With r2SCAN meta-GGA, we obtain for W at the coincidence interface of Ir(111) with Ta-terminated WC-type TaN(0001) (substituting on the most open Ir site, one solute atom per 1.02 nm², matched at 16:13 surface cells, rotated by 13.9°, TaN strained by 2.7% and 2.7%) (remark: not checked against measurements; an idealized interface, with no sites tried inside the TaN) a segregation energy from substitutional solution in bulk iridium (negative when the solute is bound) of 1.13 eV.
Calculations on Ti(C6H6)2/NH3 thermal ALD of TiN (Ti(C6H6)2 dosed first) on N/Ti-terminated TiN(100) (doses: 10 Pa for 2 s then 100 Pa for 10 s, with 5 s purges) with a mean-field microkinetic model on optB88-vdW//rev-vdW-DF2 (worse than guessing on published processes) (remark: this model missed its lab check; the model lacks some of a nitride's states, so a lack of growth may be false; growth from the precursor alone may be false; the model has no sink for the precursor's carbon, so any that stays limits growth; near this end, the lack of growth may be false, as a ligand can't leave in the model) yield a minimum temperature of the ALD window, scanned from 50 to 400 °C of 250 °C.
With RPBE on rescaled r2SCAN geometries, we obtain for one nitrogen atom introduced into the amorphous Al60Ti40 structure (one amorphous cell, energetically most favourable site, Ti 1.94 Å, Ti 1.98 Å, Ti 2.11 Å, Ti 2.12 Å, Ti 2.14 Å nearby, zero-point energy excluded) (remark: not checked against measurements; a learned potential made the glass) a solution energy E_sol at the lowest-energy site (per atom, referenced to N2 gas) of -2.31 eV.
Calculations on the gas-phase ligand-exchange TS for TaHCl4 + SiH4 → TaH2Cl3 + SiH3Cl (along the singlet reaction coordinate) with ωB97X-D3(BJ) yield a bond-breaking Ta···Cl distance of 2.50 Å, a MBO of the breaking Ta–Cl bond of 0.58, a bond-breaking Si···H distance of 1.73 Å, a MBO of the breaking Si–H bond of 0.38, a Ta···H separation in the nascent bond of 1.82 Å and a MBO of the forming Ta–H bond of 0.53.
With HSE06 ΔSCF on r2SCAN+rVV10 geometries, we obtain for a surface O atom (bonded to H and Sn, and to In of the adsorbate; 0.1 Å above the adsorbate-free surface's top heavy atom; one of 2 alike) beside the adsorbed product of the step O-H* + O-InMe2* → (O)2InMe* + CH4 (earlier: InMe3 binds at O-H and loses Me as CH4) on rutile SnO2(110) hydroxylated to 4.7 terminal OH and 4.7 bridging OH per nm² (at a coverage of 0.78/nm²) (remark: its lab check passed, but had no case like this; the product may have lower forms) an O 1s binding energy (referenced to the vacuum level of the adsorbate-free surface, calibrated to one measured line) of 537.20 eV and an E_B(O 1s) − E_B(substrate O 1s) of 1.16 eV.
With r2SCAN+rVV10, we obtain for a polar orthorhombic Hf0.5Zr0.5O2(111) thin film (space group Pca2_1) with platinum (111) top and bottom electrodes shorted together (6 cation planes thick, ordered alloy, fcc Pt strained to fit the film, abrupt single-domain model, polarization counted from cubic fluorite, with 1 O removed for each outermost cation at its top interface, at the top electrode) (remark: this method missed its lab check; an electrode reconstructed; includes any change in the interface's bonding) an electron barrier change ΔΦ_n upon polarization switching (away from the electrode minus toward it) of 0.42 eV and an effective screening length of 0.064 Å.
With r2SCAN + T-matrix and Boltzmann transport, we obtain for Cd on Si's site in 4H-SiC (P63mc) (4H polytype, hexagonal (h) Si site, charge +1, 3 unpaired electrons, no free-carrier scattering, 1e20 defects/cm³, 300 K, relaxation-time approximation) (remark: this method missed its lab check on dopants that give free carriers; the defect's scattering is probably a little low; leaves out scattering by the defect's spin or reorientation) a frequency at which the cumulative κ_L reaches 50% of its total of 2.7 THz and a phonon mean free path (MFP) at which cumulative κ reaches 50% of the total of 360 nm.
With r2SCAN meta-GGA, we obtain for Ir diffusing by the vacancy mechanism in CTi (Fm-3m) (occupying the C lattice site, associated with a missing C atom) a Bader charge of Ir in the lowest-energy configuration of -1.31 e, a magnetic moment of Ir in the lowest-energy state of 0 Bohr magnetons, a defect relaxation volume in the ground state of 17.5 Å3, a d_min(Ir-Ti) in the lowest-energy configuration of 2.23 Å and a d_min(Ir-C) in the lowest-energy configuration of 2.35 Å.